DFT results

HSE06 predicts that a (11-20)-oriented surface of Sr2NiCu (No. 160) (4.2 Å thick layer) (remark: doubtful: it includes the strain energy of another functional's geometry) has a γ_surf of 0.62 J m⁻².